Calculated properties

gas-phase reaction (C5H5)Ta(CO)4 + HI → TaI(CO)₄ + C5H6 / PW6B95-D3(BJ)//ωB97X-D3(BJ) (remark: the same calculation in ωB97M-V missed its lab check on transition metals' reaction enthalpies) / reaction enthalpy at 298 K: 99.6 kJ/mol
van der Waals bilayer of monolayer H-MoTe₂ on polar monolayer Ga₂Te₃ in the α-In₂Se₃ structure, 2×2 on √3×√3 cells, rotated by 30°, the polar layer strained to fit, the polar layer's dipole away from H-MoTe2, which lies on its sixfold side / r2SCAN+rVV10 (remark: not checked against measurements) / interlayer binding energy: 15.96 meV/Å² / interlayer spacing between the facing atomic planes: 3.790 Å / electrostatic potential step (vacuum above minus below): -0.788 V / electron transfer from the polar layer to H-MoTe2: -2.42 ×10¹² cm⁻²
gas-phase oxidative addition of PH₃ to the acetylacetonate complex Rh(C₂H₄)(acac), yielding RhH(C₂H₄)(acac)(PH₂), acac: acetylacetonate / ωB97M-V//ωB97X-D3(BJ) (remark: this method missed its lab check on transition metals' reaction enthalpies; the bond is only partly broken in the product) / reaction enthalpy at 298 K: -113.0 kJ/mol / Gibbs energy of reaction at 100 °C and 1 bar: -54.4 kJ/mol / Gibbs energy of reaction at 200 °C and 1 bar: -38.6 kJ/mol / Gibbs energy of reaction at 300 °C and 1 bar: -22.9 kJ/mol / Gibbs energy of reaction at 400 °C and 1 bar: -7.4 kJ/mol
NH₂-functionalized (101) face of α-cristobalite SiO₂ (4.9 groups/nm²), band of the rock of CH3 bonded to C (mixed with the rock of CH2 bonded to C and N; the 3rd highest in wavenumber of 3 such; 2 modes per cell) at the reacting site after the step N-H* + Hf(NEtMe)4 → N-Hf(NEtMe)3* + HNEtMe, cell covering 1.6 square nanometres / rev-vdW-DF2 (remark: such values missed their lab check in r2SCAN+rVV10; one of several forms of this termination; the product may have lower forms) / harmonic wavenumber (intensity-weighted mean): 774 cm-1
O vacancy with added N near the amorphous SiO₂/amorphous InGaZnO₄ interface, 2.2 Å into the a-InGaZnO₄ from interface 2 / hybrid DFT (HSE06) (remark: one site in one model; the glass itself may hold the carrier; the passivant doesn't stay bonded at the defect; includes a wider rearrangement of the stack; an unsure charge correction; this method missed its lab check) / transition level above valence band of amorphous InGaZnO4 (+5/+4): 1.64 eV / transition level above valence band of amorphous InGaZnO4 (+4/0): 1.91 eV
monoclinic Ga₂O₃, silicon at the gallium position complexed with iron at the gallium position (SiGa–FeGa), energetically preferred configuration in each charge state / DD-r2SCAN (remark: the supercell may bias an open shell's anisotropy; not checked against measurements) / slope of the formation energy with tensile biaxial strain in the (001) plane (charge 0): -37 meV/% / slope of the formation energy with tensile strain under uniaxial stress along [100] (charge 0): -11 meV/%
Cl/Si₀.₅Ge₀.₅(100)-(2×1) at a coverage of one Cl on each dimer atom, etch step (*GeCl)(*Si)2SiCl + HCl(g) → (*GeCl)(*Si)SiCl2 + *SiH (HCl breaking the Si-Si back bond), initial d(Si–Cl) = 2.05 Å, d(Si–Si) = 2.34 and 2.36 Å, d(Si–Ge) = 2.47 Å at the reacting Si, 2.36 Å bond cleaved, 1.22 nm² supercell / HSE06-D3(BJ)//r2SCAN+rVV10 (remark: its k-points omit Γ, so the gap may be too wide; one random arrangement of the alloy) / computed gap of the thin slab with its surface states (before the step): 1.89 eV / highest occupied level of the slab (before the step, relative to vacuum): -6.60 eV / lowest unoccupied level of the slab (before the step, relative to vacuum): -4.71 eV / computed gap of the thin slab with its surface states (at the transition state): 1.91 eV / computed gap of the thin slab with its surface states (with the products adsorbed): 2.03 eV
(0001) surface of InN, hydrogen-terminated away from the reaction site, reaction AlCH3(g) + NH2* → NH(AlH(CH3))* (insertion in a surface bond) at a surface In atom, θ_H = 0.75 ML, neighbouring In site occupied by H, cell area 1.30 nm² / transition-state theory on RPBE//r2SCAN+rVV10 (remark: not checked against measurements; its electronic state is in doubt; the path was followed in a higher electronic state; the surface has already gained unpaired spins; the surface rearranged as it relaxed) / log10 of the rate constant of crossing the barrier in s⁻¹ (from the adsorbed state, 400 °C): 4.1 / log10 of the rate constant of crossing the barrier in s⁻¹ (from the adsorbed state, 550 °C): 5.8 / log10 of the rate constant of crossing the barrier in s⁻¹ (from the adsorbed state, 700 °C): 7.0
one H₂O added to a-In-Ga-O (In:Ga = 1:5), either as a molecule or as 2 OH, Fermi level at E_C, referenced to water vapour / DD-PBE0 (remark: a learned potential made the glass; not checked against measurements, and a related check on crystals missed; without dispersion) / standard deviation over sites beside voids of the formation energy (charge 0, as two hydroxyls): 0.29 eV / standard deviation over sites beside voids of the formation energy (charge 0, as a whole molecule): 0.22 eV
O vacancy near the interface of orthorhombic HfO₂(100) on amorphous Al₂O₃, 0.1 Å into the amorphous Al2O3 from interface 2, at a site bonded to 2 Al + 2 Hf, Fermi level at the VBM of orthorhombic HfO2, against O2 molecules / hybrid DFT (HSE06) (remark: one site in one model; not checked against measurements) / formation energy (charge +1): 1.70 eV / formation energy (charge 0): 5.78 eV / formation energy (charge -1): 11.15 eV / formation energy (charge -2): 16.62 eV
cubic diamond (C), substitutional iridium (IrC), charge 0, spin 1/2, about C3v symmetry, nucleus: C with 4 C at 1.50 to 1.56 Å and 1 Ir at 2.50 Å, 2.5 Å from the atom with the most spin, mean of 3 alike / hybrid DFT (HSE06) / isotropic ¹³C hyperfine coupling a: -15.7 MHz / axial ¹³C hyperfine coupling b (A∥ = a + 2b): 0.72 MHz / net spin on the atom (in its Voronoi cell): 0.002 electrons / net s spin on the atom (in its PAW sphere): -0.002 electrons / net p spin on the atom (in its PAW sphere): -0.010 electrons
aqueous oxidation of the Ge-Ge bond of GeH3-GeH3 (a cluster model of germanium) by peracetic acid, extra explicit H2O: 3, etchant: 1 mol/L, mechanism: one-step oxidation / ωB97M-V/C-PCM//B3LYP-D4 (remark: this method missed its lab check; probably too high, as this functional overestimates saddles with a long O-O bond) / Gibbs energy of the transition state relative to the separated reactants (2 Ge-O bonds form, Ge-Ge breaks, O-O breaks and H transfer, 25 °C): 164.0 kJ/mol
aluminum substituted for silicon at the coincidence interface between silicon-terminated CoSi₂(111) and nitrogen-terminated WC-structured TaN(0001), areal solute density 1/0.86 nm⁻², commensurate 7:12 surface cells, θ = 10.9°, ε(TaN) = -2.2%, -2.2% / DFT (r2SCAN) (remark: not checked against measurements; an idealized interface, with no sites tried inside the TaN; a lower structure may exist; the clean interface may be only metastable; the conductor would break within itself first; the fracture surfaces are metastable) / free-surface segregation energy from a substitutional site in bulk CoSi2 (negative if bound) (solute on the CoSi2 fracture surface): -0.05 eV
substitutional Sn on the Rh site at the Σ3 (112)[1-10] symmetric tilt grain boundary of CsCl-type RhAl, 1 solute atom per 0.87 nm² / RPBE (remark: not checked against measurements) / segregation energy from a substitutional site in bulk RhAl (negative if bound) (most stable site): -1.59 eV
anatase TiO₂ (space group I4₁/amd), cobalt at the titanium position (CoTi), total magnetic moment 3 μB for q = 0 and 4 μB for q = -1, metastable configuration at q = 0 / DD-r2SCAN + one-dimensional multiphonon theory with HSE06 coupling (remark: the same atoms are lower as another defect; a lower electronic state was found; other routes probably dominate; depends on where the coupling is taken; such values missed their lab check badly, and real capture can be far faster) / direct multiphonon capture cross-section at 300 K (electron capture at charge 0): 1.1e-23 cm²
AlN, sulfur at the nitrogen position complexed with calcium at the aluminum position (SN–CaAl), charge +1, spin 1/2, about Cs symmetry, nucleus: Ca with 4 N at 2.16 to 2.47 Å and 1 S at 2.47 Å, part of the defect, 2.18 Å from the atom with the most spin / r2SCAN on HSE06 geometries / quadrupole coupling eQVzz/h of ⁴³Ca: 3.28 MHz / net spin on the atom (in its Voronoi cell): 0.044 electrons
lithium and tantalum co-doped zinc blende GaN, 4.17 at.% Li and 4.17 at.% Ta on the cation sublattice, unstressed, disorder represented by a single Ga₄₄Li₂Ta₂N₄₈ quasirandom cell / HSE06 on r2SCAN+rVV10 geometries (remark: not checked against measurements) / highest filled level relative to the wurtzite phase's (aligned at the anions): 1.06 eV / lowest empty level relative to the wurtzite phase's (aligned at the anions): -0.26 eV
vacancy-compensated Lu-doped Pca2₁ ZrO₂, Lu on 6.25% of cation sites and vacancies on 1.56% of O sites, (111) thin film, in-plane biaxial strain -2%, one Zr₃₀Lu₂O₆₃ quasirandom supercell, homogeneous ferroelectric switching along the polar/spacer layer-exchange path / DFT-PBEsol (remark: not checked against measurements) / switching barrier: 33.0 meV per formula unit / energy of the reversed state relative to the start, with the dopants left in place: 18.1 meV per formula unit / spontaneous polarization (half the charge switched along c): 53.7 μC/cm²
bare Au(111), ordered monolayer of the phosphonic acid C18H39O3P (R-PO(OH)2 → RPO3* + H2, R = octadecyl), 4.58 molecules per nm², 1 per cell / r2SCAN+rVV10 on rev-vdW-DF2 geometries (remark: this kind of calculation missed its lab check; such changes were mostly too negative; without the herringbone reconstruction) / change in work function on coating: 0.28 eV
reaction N2H4* → 2 NH2* on Ru(10-15) precovered with 2.4 Me-amd per nm², 1.69 nm² cell, Me-amd: N,N'-dimethylacetamidinate / r2SCAN+rVV10//rev-vdW-DF2 (remark: the same calculation in rev-vdW-DF2 missed its lab check on clean surfaces' barriers) / activation barrier from the adsorbed reactant: 0.43 eV / reverse activation barrier from the separately adsorbed products: 2.65 eV
vapor-phase ligand metathesis of Ti(CH₃)Cl₃ with SiCl₄ giving TiCl₄ and SiCl₃CH₃ / ωB97M-V//ωB97X-D3(BJ) (remark: not checked against measurements) / reaction enthalpy at 298 K: -78.1 kJ/mol / Gibbs energy of reaction at 100 °C and 1 bar: -76.4 kJ/mol / Gibbs energy of reaction at 200 °C and 1 bar: -75.8 kJ/mol / Gibbs energy of reaction at 300 °C and 1 bar: -75.1 kJ/mol / Gibbs energy of reaction at 400 °C and 1 bar: -74.4 kJ/mol
CoCl₂(ads) → CoCl(ads) + Cl(ads) on CoSi₂(111) (Si termination, Co precoverage 5.4 nm⁻²), 1.12 nm² of surface per periodic cell / harmonic transition-state theory on RPBE//rev-vdW-DF2 / log10 of the forward rate constant in s⁻¹ (200 °C): 7.9 / log10 of the forward rate constant in s⁻¹ (300 °C): 8.7 / log10 of the forward rate constant in s⁻¹ (400 °C): 9.3 / log10 of the backward rate constant in s⁻¹ (300 °C, per site at unit coverages): 10.7 / log10 of the reaction probability per collision from the gas (300 °C): 0.0
(V_O + H) near the interface of amorphous SiO₂ with overlying monoclinic HfO₂(001), z = 1.5 Å into m-HfO₂, with z = 0 at interface 1 / HISS (remark: one site in one model; a metastable level in HSE06; the same calculation in HSE06 missed its lab check) / transition level above valence band of monoclinic HfO2 (+1/0): 5.41 eV
InAl₃P₄ (space group P-43m), rhodium at the aluminum position (RhAl), ordered compound, μ_i set to the pure elements / rev-vdW-DF2 with HSE06 band edges (remark: not checked against measurements) / formation energy with Fermi level in mid gap: 2.27 eV / most stable charge with Fermi level in mid gap: 0.00 e
non-crystalline In-Zn oxide of metal composition In:Zn = 2:1, O atom (bonded to 3 In and 2 Zn; to 2 In and 2 Zn without the defect; 3.27 Å from the defect) at an O vacancy (charge +2; the missing O was bonded to 2 In and 1 Zn; nearest metals In at 2.1 Å, Zn at 2.4 Å, In at 3.0 Å, Zn at 3.0 Å and In at 3.2 Å) / DFT (r2SCAN) (remark: such values missed their lab check; a learned potential made the glass; includes a lasting rearrangement of the glass) / quadrupole coupling C_Q of ¹⁷O: 1.58 MHz / field-gradient asymmetry η: 0.58
non-crystalline In-Ga oxide of metal composition In:Ga = 3:1, O atom (bonded to 3 In and 1 Ga; 3.56 Å from the defect) at interstitial H (charge +1; as a hydroxyl; nearest metals In at 2.6 Å, Ga at 2.6 Å, Ga at 2.7 Å, In at 2.9 Å and In at 2.9 Å) / LAK on r2SCAN geometries (remark: such values missed their lab check; a learned potential made the glass) / quadrupole coupling C_Q of ¹⁷O: 1.10 MHz
amorphous In-Ga-Zn-O (In:Ga:Zn = 3:1:1), O atom (bonded to 3 In; 3.61 Å from the defect) at an O vacancy holding one H (charge -1; as H on metal; the missing O was bonded to 3 In and 1 Zn; nearest metals In at 2.0 Å, Zn at 2.2 Å, In at 2.3 Å, In at 2.3 Å and Ga at 3.0 Å) / DFT (r2SCAN) (remark: not checked against measurements; a learned potential made the glass; it may ionize in a larger cell; metals trap two of the electrons, and in HSE06 such forms are almost never as stable as charge +1; includes a lasting rearrangement of the glass; without the cell's charged background, about 0.2 eV higher per unit of positive charge; with the core hole its sign may differ) / initial-state O 1s binding-energy shift (relative to its element's mean in the defect-free film): -0.04 eV / initial-state O 1s binding-energy shift (relative to the same atom without the defect): 0.18 eV
the aqueous reaction H3PO4 + Ge(OH)(GeH3)2(OGeH3) → P(O)(OH)2(OGe(OH)(GeH3)2) + GeH3(OH), undissociated molecules at 1 mol/L in pure water, no explicit solvent / r2SCAN-D4/SMD//B3LYP-D4 (remark: checked against only a few measurements) / Gibbs energy of reaction at 25 °C: -16.5 kJ/mol
MgO, scandium at the magnesium position complexed with boron at the magnesium position (ScMg–BMg), energetically preferred configuration in each charge state / hybrid DFT (HSE06) (remark: not checked against measurements) / change in formation energy at a hydrostatic volume change of -1.5% (charge +2, Fermi level at the valence band top): 123 meV / change in formation energy at a hydrostatic volume change of +1.5% (charge +2, Fermi level at the valence band top): -125 meV / change in formation energy at -2% biaxial strain in the (001) plane in the most favourable orientation (charge +2, Fermi level at the valence band top): 289 meV / change in formation energy at +2% biaxial strain in the (001) plane in the most favourable orientation (charge +2, Fermi level at the valence band top): -195 meV / change in formation energy at -1% strain under uniaxial stress along [110] in the most favourable orientation (charge +2, Fermi level at the valence band top): 94 meV / change in formation energy at +1% strain under uniaxial stress along [110] in the most favourable orientation (charge +2, Fermi level at the valence band top): 11 meV
hydroxylated (1-102) face of α-Al₂O₃ with 4.1 singly coordinated and 4.1 multiply coordinated OH groups per nm², band of the antisymmetric Si-C stretch of CH3 bonded to Si (mixed with the rock of CH3 bonded to Si; one mode per cell) at the reacting site after the step O-H* + SiMe3(NMe2) → O-SiMe3* + HNMe2, cell covering 1.2 square nanometres / rev-vdW-DF2 (remark: the product may have lower forms) / mean length of the stretching bonds: 1.879 Å
HfZrO₄ (space group Pc), yttrium at the hafnium position complexed with strontium at the hafnium position (YHf–SrHf), alloy with ordered site occupancies, energetically preferred defect structure taken separately for each charge / DFT (r2SCAN) (remark: not checked against measurements) / lowest principal value of the elastic dipole (positive if it expands the crystal) (charge -1, Fermi level at the valence band top): 22.9 eV / middle principal value of the elastic dipole (positive if it expands the crystal) (charge -1, Fermi level at the valence band top): 27.9 eV / highest principal value of the elastic dipole (positive if it expands the crystal) (charge -1, Fermi level at the valence band top): 33.0 eV
bare Co(0001) surface, surface Co atom (bonded to H and 9 Co, and to Si of the adsorbate; 0.1 Å above the adsorbate-free surface's top heavy atom; one of 3 alike) beside the adsorbed product of the step SiH2* → SiH* + H* (earlier: SiH4 dissociates at its bond to H, then the fragment gives H to the face), adsorbate coverage of 1.19 per nm² / r2SCAN ΔSCF on r2SCAN+rVV10 geometries (remark: its lab check passed, but had no case like this; its calibration, in a metal, may not carry over; the product may have lower forms; about the mean of a spin-split line) / core-level Co 2p3/2 binding energy (from the Fermi level, calibrated to one measured line): 778.42 eV